First-principles data

According to r2SCAN+U, Sr15Ni16CrO48 (space group P1) has a modulus of elasticity in shear of 49 GPa and a Young's modulus E of 124 GPa.
According to r2SCAN+rVV10, the (0001) surface of InNbO3 (space group R-3) has an electron affinity (semilocal DFT) of 3.52 eV and an ionization potential (semilocal DFT) of 4.21 eV.
According to RPBE, the (111) surface of L12 ScPt3 (space group Pm-3m) has a DFT-RPBE adsorption energy Ead of molecularly adsorbed CO2 of -0.19 eV.
At the r²SCAN level, Ag2BeSiO4 (100) (space group Pca21, orthorhombic) shows a γ_surf of 0.80 J/m².
At the r2SCAN+rVV10 level, Ni6InTe2 (space group I4mm) shows an equilibrium crystal shape (ECS) elongation of 1, a flatness of the equilibrium crystal habit of 2.43, a percentage of total facet area from the dominant form in the equilibrium morphology of 51 %, a surface energy weighted by Wulff facet area fractions of 1.00 J/m² and a nanoparticle formation energy (size 5 nm) of 0.014 eV/atom.
At the r²SCAN level, thortveitite-type calcium pyroarsenate (space group C2/m, monoclinic) shows a V/N of 14.4 Å^3/atom.
According to rev-vdW-DF2, BiGeTe3 (space group R-3, rhombohedral) has a V/N of 33.7 Å^3/atom.
According to the study of a defect (r2SCAN, against HSE06's band edges, with one trapped carrier's self-interaction removed), Zn-site Li in zinc silicate-II has a defect formation energy (DFE) with EF at the center of the band gap, under defect-favoring growth conditions of 0.91 eV.